BEEF-vdW predicts that a (110)-oriented surface of YZrZn2 (space group Fm-3m) (4.8 Å thick layer) (remark: doubtful: it includes the strain energy of another functional's geometry) has a surface energy per unit area of 1.2 J/m2.

r²SCAN predicts that the (010) surface of Sr2Zn3O5 (space group Immm) (6.3 Å film) has a surface energy per unit area of 0.9 J/m2.

r²SCAN predicts that a (110)-oriented surface of TaPd2Zn (space group P4/mmm) (6.0 Å thick layer) has a surface energy per unit area of 2.0 J/m2.

r2SCAN+rVV10 predicts that a (110)-oriented surface of KBaHgSb (space group F-43m) (14.4 Å thick layer) has a surface energy per unit area of 0.5 J/m2.

BLYP predicts that a (001)-oriented surface of Lu5Ir2 (space group C2/c) (10.4 Å thick layer) (remark: doubtful: it includes the strain energy of another functional's geometry) has a surface energy per unit area of 1.1 J/m2.

PBEsol predicts that a (100)-oriented surface of Zr2AlSi2 (space group Immm) (5.8 Å thick layer) has a surface energy per unit area of 2.0 J/m2.

HSE06 predicts that a (11-20)-oriented surface of CaPtAl2 (space group R3m) (10.8 Å thick layer) (remark: doubtful: it includes the strain energy of another functional's geometry) has a surface energy per unit area of 1.2 J/m2.

LDA gives the (11-20) surface of In5NP4 (space group R3m) (6.1 Å film) (remark: doubtful: it includes the strain energy of another functional's geometry) a surface energy per unit area of 0.8 J/m2.

PBEsol gives a (001)-oriented surface of HfTiN2 (space group I4_1/amd) (4.4 Å thick layer) a surface energy per unit area of 1.6 J/m2.

PBEsol predicts that a (001)-oriented surface of Ti3B3N (space group Cmcm) (7.5 Å thick layer) has a surface energy per unit area of 3.6 J/m2.

SevenNet-0 (machine-learned potential) predicts that a (001)-oriented surface of Ba2Mg2Ga (space group C2/c) (11.2 Å thick layer) has a surface energy per unit area of 0.3 J/m2.

PBEsol gives the (10-10) surface of YAu4Zn3 (space group R-3m) (5.1 Å film) a surface energy per unit area of 1.0 J/m2.

HSE06 gives the (001) surface of TaNiGe (space group Pnma) (7.1 Å film) (remark: doubtful: it includes the strain energy of another functional's geometry) a surface energy per unit area of 2.7 J/m2.

optB86b-vdW predicts that a (110)-oriented surface of AuSn4 (space group I4_1/a) (6.6 Å thick layer) (remark: doubtful: it includes the strain energy of another functional's geometry) has a surface energy per unit area of 0.6 J/m2.

MACE-MPA-0 (machine-learned potential) gives a (001)-oriented surface of Pt5PdCu6 (space group P2/m) (19.5 Å thick layer) a surface energy per unit area of 1.4 J/m2.

PBEsol predicts that a (110)-oriented surface of Sc8RuCu2 (space group C2/m) (13.4 Å thick layer) has a surface energy per unit area of 1.6 J/m2.

MEAM (force field) predicts that a (100)-oriented surface of V2Ni3 (space group Cmcm) (19.0 Å thick layer) has a surface energy per unit area of 2.4 J/m2.

rMS-RPBEl gives the (100) surface of CaCoNiSi2 (space group I-4m2) (5.8 Å film) (remark: doubtful: it includes the strain energy of another functional's geometry) a surface energy per unit area of 1.5 J/m2.

r²SCAN gives the (11-20) surface of PtPdNi2 (space group R-3m) (4.0 Å film) a surface energy per unit area of 2.0 J/m2.

PBEsol gives a (110)-oriented surface of Fe3Co2 (space group P4/mmm) (4.0 Å thick layer) a surface energy per unit area of 2.7 J/m2.

HSE06 predicts that a (101)-oriented surface of HfTaGe (space group P4/nmm) (10.2 Å thick layer) (remark: doubtful: it includes the strain energy of another functional's geometry) has a surface energy per unit area of 2.9 J/m2.

LDA gives a (010)-oriented surface of Al3As2Sb (space group Pmn2_1) (12.4 Å thick layer) a surface energy per unit area of 0.7 J/m2.

r²SCAN predicts that a (100)-oriented surface of Sc3Pd2 (space group P4/mbm) (3.6 Å thick layer) has a surface energy per unit area of 1.5 J/m2.

r²SCAN gives a (110)-oriented surface of KVCl6 (space group F-43m) (13.6 Å thick layer) a surface energy per unit area of 0.1 J/m2.

PBEsol+SOC predicts that a (100)-oriented surface of SrPt2CuGa (space group I-4m2) (4.2 Å thick layer) has a surface energy per unit area of 1.2 J/m2.

PBEsol predicts that a (10-10)-oriented surface of CaAuSb (space group P6_3mc) (16.1 Å thick layer) has a surface energy per unit area of 1.0 J/m2.

r²SCAN predicts that a (001)-oriented surface of Ti2Rh (space group Cmcm) (10.9 Å thick layer) has a surface energy per unit area of 2.1 J/m2.

WC predicts that the (110) surface of Mg2MnGaN4 (space group Pmn21) (8.5 Å film) (remark: doubtful: it includes the strain energy of another functional's geometry) has a surface energy per unit area of 1.4 J/m2.

r2SCAN+SOC gives a (001)-oriented surface of Pd4Cu5 (space group Immm) (10.6 Å thick layer) (remark: doubtful: it includes the strain energy of another functional's geometry) a surface energy per unit area of 1.8 J/m2.

HISS gives the (101) surface of AuGaSe2 (space group I-42m) (15.4 Å film) (remark: doubtful: it includes the strain energy of another functional's geometry) a surface energy per unit area of 0.2 J/m2.

PBEsol gives a (100)-oriented surface of Pt2Al (space group Pnma) (5.4 Å thick layer) (remark: doubtful: this method may have relaxed the cell to another structure than the given one) a surface energy per unit area of 2.1 J/m2.

PET-OMat-S (machine-learned potential) gives a (110)-oriented surface of RhPt (space group I4_1/amd) (5.4 Å thick layer) a surface energy per unit area of 2.3 J/m2.